Relaxed structures from a DFT study of interstitial Ag at the Cd core of the Frank partial of interstitial type in CdTe (F-43m)

They can include metastable forms and reference structures, such as a clean host or a free molecule. Learned potentials proposed many of the starting structures, and made any amorphous part.

The defect in the dipole's cell (AgCd312Te312, charge +3), relaxed in r2SCAN:
625
Lattice="24.1519 -24.6526 0.0031 23.9229 24.6526 -0.1369 0 0 18.5481" pbc="T T T"
Cd 36.135 -8.028 -0.053
Te 30.915 -0.538 -0.059
Cd 41.701 2.281 -0.063
Te 25.308 3.314 -0.06
Te 33.53 3.38 -0.103
Cd 28.009 4.25 -0.07
Cd 35.797 5.146 -0.104
Te 19.868 7.133 -0.062
Te 28.033 7.099 -0.087
Cd 22.587 8.008 -0.076
Cd 30.677 8.163 -0.101
Cd 38.514 9.318 -0.136
Te 22.685 10.857 -0.09
Te 30.758 11.018 -0.109
Te 14.641 11.632 -0.053
Cd 25.373 11.794 -0.101
Cd 17.42 12.167 -0.073
Cd 33.277 12.385 -0.114
Te 17.4 15.004 -0.091
Cd 28.09 15.636 -0.12
Te 28.09 18.47 -0.13
Cd 27.928 -18.436 -0.023
Te 20.007 -15.709 -0.012
Te 27.924 -15.618 -0.023
Cd 30.616 -14.775 -0.021
Cd 22.647 -14.656 -0.022
Te 14.695 -12.51 0.017
Te 30.626 -11.954 -0.03
Te 22.639 -11.826 -0.022
Cd 33.395 -11.382 -0.033
Cd 17.269 -11.241 -0.004
Cd 25.308 -10.851 -0.029
Te 9.504 -9.444 0.012
Te 33.356 -8.517 -0.042
Te 17.368 -8.402 -0.004
Cd 12.057 -8.136 0.031
Te 25.346 -8.008 -0.034
Cd 19.946 -7.159 -0.022
Cd 28.043 -7.115 -0.039
Cd 6.78 -5.101 0.021
Te 36.088 -5.126 -0.048
Te 19.976 -4.3 -0.023
Te 28.114 -4.255 -0.047
Cd 30.841 -3.443 -0.042
Cd 22.646 -3.307 -0.035
Te 6.727 -2.283 0.007
Cd 4.07 -1.391 -0.002
Te 22.632 -0.449 -0.042
Cd 17.06 0.314 -0.03
Cd 25.341 0.464 -0.04
Cd 33.57 0.479 0.023
Te 17.02 3.325 0.02
Cd 19.742 4.251 -0.037
Te 11.858 8.553 0.025
Cd 14.697 8.756 -0.033
Te 12.228 -5.316 0.056
Cd 11.823 5.794 0.3
Cd 37.772 2.053 1.002
Cd 40.5 -1.376 2.038
Te 8.076 1.561 2.015
Te 43.099 -2.351 2.142
Cd 13.674 -1.02 2.097
Cd 45.533 2.392 2.148
Te 40.245 -5.815 2.197
Cd 43.008 -5.168 2.187
Te 16.014 -4.672 2.24
Cd 8.065 -1.235 2.237
Te 34.936 -0.917 2.248
Te 40.304 1.411 2.201
Cd 5.376 2.395 2.191
Te 29.438 3.305 2.244
Te 12.862 4.107 2.239
Cd 32.082 4.36 2.187
Te 37.356 4.583 2.204
Cd 40.036 5.781 2.197
Te 23.961 7.077 2.245
Te 32.091 7.229 2.207
Cd 26.653 8.03 2.234
Cd 34.526 8.748 2.15
Te 26.733 10.873 2.22
Te 18.651 11.068 2.245
Te 34.684 11.572 2.194
Cd 21.381 11.849 2.23
Cd 29.389 11.915 2.216
Te 21.428 14.687 2.211
Te 29.464 14.761 2.202
Cd 24.117 15.595 2.203
Cd 16.096 16.005 2.221
Cd 32.047 15.979 2.21
Te 24.122 18.428 2.185
Cd 26.775 19.416 2.187
Cd 24.146 23.221 2.166
Te 24.225 -23.263 2.285
Te 21.39 -19.453 2.313
Te 29.199 -19.446 2.281
Cd 24.023 -18.423 2.304
Te 16.008 -16.071 2.321
Te 31.924 -15.752 2.286
Te 23.961 -15.601 2.3
Cd 18.619 -14.894 2.31
Cd 26.622 -14.637 2.291
Te 34.691 -12.36 2.311
Te 18.66 -12.068 2.311
Te 26.631 -11.807 2.292
Cd 13.296 -11.722 2.334
Cd 21.276 -10.924 2.297
Cd 29.332 -10.948 2.287
Te 37.437 -9.065 2.269
Te 21.32 -8.079 2.294
Te 29.359 -8.105 2.281
Cd 15.954 -7.525 2.282
Cd 32.105 -7.404 2.27
Cd 23.987 -7.083 2.288
Te 8.231 -5.849 2.321
Te 32.13 -4.515 2.27
Te 24.039 -4.231 2.278
Cd 34.902 -3.933 2.271
Cd 18.569 -3.394 2.296
Cd 26.735 -3.318 2.273
Te 2.853 -2.402 2.328
Te 18.514 -0.51 2.293
Te 26.78 -0.46 2.266
Cd 29.49 0.442 2.265
Cd 21.211 0.471 2.272
Te 21.168 3.331 2.279
Cd 23.894 4.229 2.263
Cd 15.648 4.582 2.264
Cd 7.696 6.091 2.281
Te 15.842 7.503 2.275
Cd 18.593 8.207 2.257
Cd 13.346 12.709 2.265
Te 13.433 -8.894 2.365
Cd 10.807 -4.587 2.374
Cd 10.538 9.463 2.377
Te 10.878 -1.751 2.461
Ag 36.138 2.441 3.735
Cd 37.095 -0.107 4.039
Te 39.037 -2.081 4.376
Cd 33.522 0.394 4.44
Cd 38.879 -4.915 4.501
Cd 44.408 -1.429 4.458
Te 4.001 1.445 4.494
Te 44.293 1.378 4.466
Cd 41.669 2.293 4.519
Cd 8.976 2.366 4.542
Te 33.519 3.368 4.525
Te 41.395 5.073 4.533
Cd 11.784 5.467 4.45
Te 28.047 7.099 4.549
Te 35.943 8.035 4.495
Cd 30.702 8.143 4.537
Cd 38.527 9.33 4.503
Te 22.688 10.858 4.548
Te 30.77 10.999 4.53
Cd 25.374 11.803 4.537
Cd 33.303 12.34 4.534
Te 25.437 14.644 4.522
Te 17.383 14.987 4.537
Cd 20.133 15.679 4.523
Cd 28.095 15.651 4.518
Te 20.146 18.505 4.494
Te 28.115 18.488 4.499
Cd 22.833 19.403 4.502
Te 22.869 22.235 4.478
Cd 25.508 -22.242 4.57
Te 25.298 -19.418 4.615
Cd 20.105 -18.514 4.637
Cd 27.939 -18.444 4.601
Te 20.006 -15.711 4.631
Te 27.92 -15.623 4.603
Cd 30.607 -14.773 4.586
Cd 22.645 -14.651 4.62
Te 14.701 -12.503 4.645
Te 30.628 -11.95 4.602
Te 22.636 -11.823 4.62
Cd 33.388 -11.337 4.625
Cd 17.266 -11.214 4.618
Cd 25.307 -10.853 4.613
Te 33.356 -8.483 4.598
Te 17.349 -8.375 4.601
Te 25.346 -8.011 4.608
Cd 36.133 -7.995 4.584
Cd 19.942 -7.171 4.611
Cd 28.044 -7.119 4.605
Cd 6.802 -5.059 4.613
Te 36.064 -5.085 4.606
Te 19.984 -4.313 4.596
Te 28.103 -4.261 4.596
Cd 14.7 -3.924 4.633
Cd 30.833 -3.461 4.591
Cd 22.65 -3.307 4.592
Te 6.834 -2.233 4.58
Cd 4.152 -1.371 4.622
Te 30.868 -0.555 4.608
Te 22.643 -0.451 4.58
Cd 17.108 0.407 4.62
Cd 25.351 0.462 4.578
Te 25.319 3.312 4.577
Te 16.974 3.362 4.581
Cd 19.724 4.249 4.588
Cd 28.017 4.254 4.558
Te 8.975 5.171 4.605
Te 19.867 7.132 4.578
Cd 22.587 8.008 4.565
Te 11.843 8.316 4.63
Cd 14.649 8.728 4.577
Te 14.606 11.6 4.586
Cd 17.386 12.145 4.557
Te 9.516 -9.478 4.664
Cd 12.038 -8.103 4.688
Te 14.589 -1.068 4.686
Cd 35.858 5.265 4.662
Te 12.147 -5.273 4.758
Te 11.719 1.769 4.945
Cd 11.55 -1.089 5.088
Cd 37.864 1.926 5.8
Cd 40.553 -1.41 6.621
Te 40.245 -5.817 6.813
Cd 43.011 -5.197 6.815
Te 43.137 -2.379 6.786
Te 7.679 1.403 6.806
Te 40.368 1.356 6.833
Cd 45.541 2.373 6.793
Cd 39.949 5.814 6.826
Te 32.113 7.204 6.85
Cd 29.389 11.908 6.845
Te 21.423 14.692 6.843
Te 29.457 14.754 6.836
Cd 24.113 15.601 6.837
Cd 32.031 15.989 6.831
Te 24.127 18.436 6.821
Cd 26.785 19.425 6.812
Cd 24.145 23.24 6.787
Te 24.258 -23.24 6.908
Te 29.208 -19.394 6.931
Cd 24.021 -18.428 6.931
Te 31.911 -15.703 6.918
Te 23.967 -15.605 6.934
Cd 18.618 -14.876 6.945
Cd 26.632 -14.646 6.928
Te 34.698 -12.393 6.923
Te 18.647 -12.05 6.942
Te 26.638 -11.813 6.928
Cd 21.268 -10.92 6.938
Cd 29.338 -10.95 6.923
Te 37.438 -9.056 6.897
Te 21.311 -8.075 6.933
Te 29.374 -8.105 6.92
Cd 32.119 -7.379 6.919
Cd 23.979 -7.08 6.924
Te 16.099 -4.745 6.933
Te 32.142 -4.494 6.912
Te 24.024 -4.229 6.918
Cd 34.888 -3.798 6.899
Cd 18.614 -3.38 6.916
Cd 26.722 -3.32 6.913
Te 2.859 -2.389 6.919
Te 18.558 -0.504 6.914
Te 26.749 -0.462 6.907
Cd 29.45 0.444 6.922
Cd 21.241 0.476 6.899
Cd 5.078 2.45 6.886
Te 21.163 3.336 6.905
Te 29.44 3.305 6.876
Cd 23.889 4.229 6.892
Te 37.406 4.481 6.874
Cd 7.718 6.155 6.912
Te 23.968 7.077 6.88
Te 15.819 7.49 6.908
Cd 26.659 8.029 6.867
Cd 18.588 8.207 6.893
Cd 34.573 8.703 6.887
Cd 10.544 9.407 6.919
Te 26.732 10.872 6.853
Te 18.643 11.066 6.876
Te 34.698 11.531 6.853
Cd 21.375 11.851 6.862
Cd 13.342 12.717 6.905
Cd 16.098 16.003 6.851
Te 21.392 -19.466 6.952
Te 16.004 -16.043 6.967
Cd 13.306 -11.756 6.975
Te 13.449 -8.929 6.982
Cd 15.983 -7.592 6.952
Te 8.172 -5.84 6.959
Cd 8.085 -1.407 6.964
Te 35.025 -0.822 6.957
Cd 32.089 4.339 6.957
Cd 15.908 4.535 6.971
Cd 10.702 -4.512 7.09
Te 12.984 4.725 7.105
Te 10.759 -1.745 7.607
Te 12.019 2.144 7.653
Te 14.544 -0.905 8.82
Cd 9.222 2.528 8.81
Te 39.303 -2.078 9.106
Cd 44.39 -1.412 9.121
Cd 33.483 0.381 9.108
Te 44.226 1.395 9.101
Te 20.147 18.518 9.139
Te 28.084 18.473 9.14
Cd 22.832 19.423 9.131
Te 22.863 22.257 9.107
Te 30.645 -11.933 9.245
Cd 33.413 -11.344 9.243
Cd 25.308 -10.855 9.244
Te 33.388 -8.473 9.232
Te 25.343 -8.014 9.24
Cd 36.162 -7.964 9.213
Cd 28.041 -7.126 9.234
Te 36.13 -5.022 9.201
Cd 38.975 -4.888 9.163
Te 28.098 -4.269 9.23
Cd 14.674 -3.745 9.161
Cd 30.822 -3.46 9.225
Cd 22.642 -3.308 9.241
Cd 36.704 -1.306 9.234
Te 30.83 -0.561 9.244
Te 22.627 -0.451 9.232
Cd 17.062 0.312 9.242
Cd 25.335 0.462 9.229
Te 3.934 1.43 9.234
Cd 41.608 2.378 9.164
Te 25.312 3.313 9.211
Te 33.521 3.31 9.215
Cd 19.744 4.25 9.235
Cd 28.013 4.252 9.193
Cd 35.841 4.977 9.192
Te 41.366 5.134 9.159
Te 9.056 5.268 9.222
Te 19.869 7.133 9.21
Te 28.047 7.099 9.183
Te 35.999 7.834 9.163
Cd 22.587 8.009 9.195
Cd 30.705 8.137 9.17
Cd 14.699 8.76 9.239
Cd 38.502 9.292 9.165
Te 22.682 10.859 9.181
Te 30.768 10.997 9.16
Te 14.644 11.636 9.214
Cd 25.37 11.796 9.171
Cd 17.422 12.175 9.196
Cd 33.288 12.363 9.153
Te 25.426 14.636 9.156
Te 17.397 15.012 9.173
Cd 28.084 15.639 9.151
Cd 20.149 15.693 9.163
Cd 25.463 -22.224 9.252
Te 25.292 -19.403 9.253
Cd 20.099 -18.508 9.264
Cd 27.933 -18.426 9.25
Te 20.004 -15.704 9.263
Te 27.933 -15.607 9.251
Cd 30.625 -14.755 9.253
Cd 22.645 -14.655 9.252
Te 14.692 -12.53 9.299
Te 22.638 -11.826 9.252
Cd 17.262 -11.25 9.275
Te 9.51 -9.464 9.281
Te 17.366 -8.409 9.272
Cd 12.061 -8.146 9.303
Cd 19.942 -7.162 9.254
Te 12.232 -5.325 9.328
Cd 6.772 -5.096 9.291
Te 19.973 -4.303 9.253
Te 6.715 -2.279 9.277
Cd 4.058 -1.387 9.266
Te 17.022 3.323 9.292
Te 11.861 8.559 9.3
Cd 11.825 5.8 9.574
Te 8.076 1.562 11.284
Cd 13.675 -1.02 11.368
Cd 45.513 2.389 11.407
Cd 34.561 8.713 11.431
Cd 24.131 23.221 11.438
Te 24.208 -23.262 11.545
Te 37.446 -9.063 11.523
Cd 32.123 -7.384 11.549
Te 40.262 -5.834 11.492
Cd 43.023 -5.195 11.474
Te 16.013 -4.674 11.515
Te 32.163 -4.494 11.535
Cd 26.731 -3.32 11.549
Te 43.146 -2.376 11.459
Cd 8.063 -1.235 11.504
Te 35.048 -0.879 11.493
Te 26.753 -0.462 11.548
Cd 21.21 0.472 11.547
Cd 29.444 0.474 11.545
Te 40.316 1.356 11.456
Cd 5.376 2.397 11.457
Te 29.424 3.322 11.526
Te 12.863 4.108 11.51
Cd 23.895 4.23 11.533
Cd 32.084 4.334 11.511
Te 37.378 4.518 11.533
Cd 15.649 4.582 11.536
Cd 39.96 5.789 11.51
Te 23.963 7.078 11.515
Te 32.106 7.211 11.486
Te 15.843 7.502 11.546
Cd 26.656 8.028 11.501
Cd 18.594 8.209 11.529
Te 26.733 10.872 11.488
Te 18.65 11.07 11.515
Te 34.694 11.545 11.457
Cd 21.38 11.851 11.502
Cd 29.39 11.911 11.475
Cd 13.347 12.709 11.53
Te 21.424 14.689 11.482
Te 29.463 14.758 11.466
Cd 24.113 15.599 11.474
Cd 16.107 15.987 11.503
Cd 32.044 15.981 11.467
Te 24.114 18.432 11.451
Cd 26.769 19.418 11.457
Te 21.389 -19.454 11.58
Te 29.201 -19.443 11.552
Cd 24.021 -18.421 11.574
Te 16.009 -16.062 11.621
Te 31.925 -15.747 11.559
Te 23.963 -15.599 11.572
Cd 18.62 -14.894 11.59
Cd 26.624 -14.633 11.564
Te 34.693 -12.353 11.584
Te 18.66 -12.068 11.589
Te 26.639 -11.803 11.564
Cd 13.296 -11.73 11.614
Cd 21.276 -10.924 11.572
Cd 29.339 -10.938 11.561
Te 13.435 -8.901 11.639
Te 21.318 -8.079 11.569
Te 29.376 -8.095 11.554
Cd 15.953 -7.527 11.558
Cd 23.985 -7.084 11.561
Te 8.23 -5.848 11.585
Cd 10.807 -4.588 11.641
Te 24.036 -4.233 11.554
Cd 34.931 -3.871 11.551
Cd 18.567 -3.394 11.572
Te 2.841 -2.4 11.596
Cd 40.556 -1.415 11.585
Te 18.514 -0.511 11.568
Te 21.168 3.332 11.551
Cd 7.698 6.096 11.554
Cd 10.539 9.469 11.65
Te 10.878 -1.751 11.727
Cd 37.81 1.985 12.562
Cd 11.782 5.463 13.723
Cd 25.51 -22.243 13.823
Cd 36.14 -8.042 13.85
Te 36.097 -5.137 13.83
Cd 38.921 -4.931 13.811
Te 6.837 -2.234 13.847
Te 38.992 -2.106 13.794
Cd 44.435 -1.432 13.779
Cd 36.803 -0.305 13.839
Te 4.003 1.444 13.757
Te 44.328 1.373 13.751
Cd 41.689 2.238 13.758
Cd 8.97 2.364 13.813
Te 33.569 3.464 13.846
Cd 28.004 4.259 13.847
Te 41.399 5.03 13.792
Cd 35.924 5.242 13.844
Te 19.867 7.133 13.85
Te 28.044 7.104 13.82
Cd 22.587 8.008 13.836
Te 35.943 8.043 13.799
Cd 30.699 8.151 13.796
Cd 14.648 8.724 13.848
Cd 38.508 9.337 13.797
Te 22.688 10.859 13.82
Te 30.767 11.008 13.794
Cd 25.375 11.801 13.806
Cd 17.386 12.136 13.833
Cd 33.298 12.352 13.775
Te 25.437 14.643 13.79
Te 17.387 14.977 13.822
Cd 28.096 15.65 13.784
Cd 20.137 15.668 13.804
Te 20.156 18.493 13.786
Te 28.115 18.487 13.765
Cd 22.841 19.395 13.781
Te 22.891 22.226 13.767
Te 25.298 -19.419 13.883
Cd 20.092 -18.525 13.905
Cd 27.939 -18.445 13.872
Te 20.01 -15.72 13.905
Te 27.919 -15.625 13.876
Cd 30.606 -14.776 13.86
Cd 22.645 -14.654 13.893
Te 14.704 -12.497 13.928
Te 30.624 -11.953 13.877
Te 22.639 -11.824 13.892
Cd 33.384 -11.345 13.902
Cd 17.268 -11.211 13.896
Cd 25.309 -10.851 13.884
Te 9.512 -9.467 13.923
Te 33.355 -8.49 13.875
Te 17.35 -8.373 13.877
Te 25.35 -8.008 13.88
Cd 19.942 -7.17 13.887
Cd 28.048 -7.113 13.872
Cd 6.803 -5.062 13.88
Te 19.983 -4.312 13.872
Te 28.117 -4.253 13.868
Cd 14.698 -3.92 13.905
Cd 30.855 -3.48 13.859
Cd 22.649 -3.307 13.869
Cd 4.155 -1.374 13.885
Te 30.857 -0.554 13.861
Te 22.636 -0.451 13.859
Cd 17.107 0.408 13.893
Cd 25.341 0.465 13.864
Te 25.309 3.314 13.854
Te 16.974 3.363 13.854
Cd 19.724 4.25 13.861
Te 8.973 5.17 13.878
Te 11.842 8.312 13.9
Te 14.605 11.595 13.853
Cd 12.036 -8.097 13.956
Te 12.144 -5.268 14.028
Te 14.588 -1.065 13.957
Cd 33.36 0.655 14.186
Te 11.713 1.769 14.213
Cd 11.546 -1.089 14.354
Cd 37.788 1.894 15.468
Te 40.259 -5.836 16.124
Cd 43.025 -5.198 16.106
Te 43.124 -2.385 16.079
Cd 40.507 -1.475 16.094
Te 34.947 -0.915 16.104
Te 40.447 1.33 16.124
Te 7.674 1.401 16.077
Cd 45.589 2.39 16.056
Cd 32.07 4.379 16.139
Cd 39.986 5.787 16.095
Te 32.083 7.246 16.133
Cd 26.656 8.032 16.139
Cd 34.518 8.77 16.12
Te 26.733 10.874 16.126
Te 34.676 11.589 16.117
Cd 21.377 11.845 16.138
Cd 29.389 11.914 16.112
Te 21.428 14.685 16.123
Te 29.457 14.759 16.106
Cd 24.12 15.591 16.112
Cd 16.096 15.986 16.138
Cd 32.033 15.99 16.097
Te 24.139 18.425 16.095
Cd 26.795 19.419 16.087
Cd 24.176 23.239 16.065
Te 24.295 -23.243 16.176
Te 21.399 -19.458 16.219
Te 29.202 -19.4 16.203
Cd 24.027 -18.425 16.201
Te 16.019 -16.064 16.237
Te 31.906 -15.712 16.191
Te 23.969 -15.603 16.208
Cd 18.622 -14.879 16.217
Cd 26.633 -14.646 16.201
Te 34.695 -12.408 16.195
Te 18.653 -12.053 16.215
Te 26.633 -11.814 16.202
Cd 13.298 -11.736 16.245
Cd 29.333 -10.954 16.198
Cd 21.273 -10.92 16.211
Te 37.437 -9.081 16.173
Te 21.315 -8.075 16.206
Te 29.363 -8.108 16.192
Cd 15.982 -7.585 16.225
Cd 32.108 -7.4 16.198
Cd 23.983 -7.079 16.196
Te 8.171 -5.838 16.229
Te 16.097 -4.739 16.207
Te 32.144 -4.507 16.188
Te 24.032 -4.227 16.191
Cd 34.926 -4.005 16.159
Cd 18.613 -3.378 16.191
Cd 26.73 -3.317 16.186
Te 2.885 -2.396 16.193
Cd 8.084 -1.409 16.234
Te 18.555 -0.502 16.19
Te 26.756 -0.459 16.187
Cd 21.238 0.477 16.178
Cd 29.455 0.451 16.189
Cd 5.071 2.444 16.156
Te 21.158 3.337 16.18
Te 29.43 3.311 16.159
Cd 23.884 4.232 16.17
Cd 15.906 4.534 16.245
Te 37.388 4.553 16.157
Cd 7.713 6.146 16.186
Te 23.965 7.079 16.154
Te 15.817 7.489 16.182
Cd 18.587 8.203 16.168
Cd 10.54 9.394 16.191
Te 18.644 11.061 16.153
Cd 13.342 12.697 16.178
Te 13.444 -8.911 16.255
Cd 10.701 -4.509 16.362
Te 12.981 4.721 16.378
Te 10.76 -1.74 16.876
Te 12.014 2.139 16.922
Cd 36.983 -0.007 18.027
Te 14.541 -0.901 18.097
Cd 9.216 2.523 18.084
Cd 38.913 -4.895 18.426
Cd 14.672 -3.741 18.436
Te 38.948 -2.075 18.35
Cd 44.434 -1.438 18.387
Te 44.326 1.373 18.366
Te 41.403 5.062 18.412
Te 35.962 7.965 18.404
Te 25.432 14.633 18.433
Cd 20.151 15.688 18.441
Te 20.159 18.512 18.426
Cd 22.847 19.408 18.408
Te 22.902 22.238 18.38
Cd 25.471 -22.226 18.534
Te 25.287 -19.407 18.528
Cd 20.106 -18.512 18.538
Te 3.943 1.426 18.513
Te 9.053 5.263 18.496
